Calculated properties

When K2VCl5Br [I4mm] is calculated with PBEsol, the E_form is -1.56 eV atom⁻¹.

We ran PBEsol on Ca2Cu3As [R-3m, rhombohedral] and found that its E_form is -0.30 eV atom⁻¹.

We ran PBEsol on bismuth ferrite [R3m, rhombohedral] (remark: doubtful) and found that its E_form is -1.24 eV atom⁻¹.

We ran r2SCAN+rVV10 on silicon ditelluride [P63/mmc, hexagonal] and found that its E_form is 0.29 eV atom⁻¹.

We ran PBEsol on Ta4V2FeCo [P4/mmm] and found that its E_form is -0.13 eV atom⁻¹.

We ran PBEsol on lutetium fluoride [P63/mmc, hexagonal] and found that its E_form is -3.95 eV atom⁻¹. In experiments on LuF3 (orthorhombic, Pnma), the formation enthalpy is -1701 kJ/mol.

When Mg2Y2Rh4SnSi3 [C2/m, monoclinic] is calculated with r2SCAN, the E_form is -0.86 eV atom⁻¹.

When strontium orthosilicate [I4/mmm, tetragonal] is calculated with HSE06, the E_form is -2.92 eV atom⁻¹. In the lab, Sr2SiO4 (phase not stated) shows a formation enthalpy of -2304.5 kJ/mol, or -3.4121 eV/atom (298 K).

When Ru3Al2Si [Cmmm, orthorhombic] is calculated with HSE06 (remark: doubtful: it includes the strain energy of another functional's geometry), the E_form is -0.92 eV atom⁻¹.

We ran mBEEF on Li4Pd2GaAl [P-6m2] (remark: doubtful: it includes the strain energy of another functional's geometry) and found that its E_form is -0.53 eV atom⁻¹.

We ran PBEsol on HgPb4Se5 [R-3m, rhombohedral] and found that its E_form is -0.44 eV atom⁻¹.

We ran PBEsol on MgHg2ZnSe4 [Aem2, orthorhombic] and found that its E_form is -0.55 eV atom⁻¹.

When In4Ga4Se7Te [P3m1, trigonal] is calculated with PET-MAD-S 1.6 (machine-learned potential) (remark: doubtful: it includes the strain energy of another functional's geometry), the E_form is -0.63 eV atom⁻¹.

We ran r2SCAN on Sr2ScRuO6 [P4/mmm] and found that its E_form is -2.63 eV atom⁻¹.

When Ir5Sn2 [P4/mmm, tetragonal] is calculated with HSE06, the E_form is 0.13 eV atom⁻¹.

When Li4Ba2SrCaBi4 [C2/m, monoclinic] is calculated with r2SCAN+SOC (remark: doubtful: it includes the strain energy of another functional's geometry), the E_form is -0.98 eV atom⁻¹.